When gaseous AlCl(OSiMe3) (name: chloro(trimethylsiloxo)aluminium) is calculated with binary-encounter-Bethe (BEB) theory on Hartree-Fock orbitals with an ωB97M-V threshold (remark: this method missed its lab check), the maximum of the total ionization cross section σ_ion(E) for electron collisions is 18.7 Å².
We ran binary-encounter-Bethe (BEB) theory on Hartree-Fock orbitals with an ωB97M-V threshold on gaseous AlCl(NMe2)2 (name: chlorobis(dimethylamido)aluminium) (remark: this method missed its lab check) and found that its maximum of the total ionization cross section σ_ion(E) for electron collisions is 20.9 Å².
When gaseous BMe2Et (name: ethyldimethylborane) is calculated with binary-encounter-Bethe (BEB) theory on G0W0 levels//ωB97X-D3(BJ) (remark: this method missed its lab check), the maximum of the total ionization cross section σ_ion(E) for electron collisions is 14.7 Å².
We ran binary-encounter-Bethe (BEB) theory on G0W0 levels//ωB97X-D3(BJ) on gaseous RhOI2 (name: diiodooxorhodium) (remark: not checked against measurements) and found that its maximum of the total ionization cross section σ_ion(E) for electron collisions is 17.2 Å² and its electron energy at the ionization cross section maximum is 66 eV.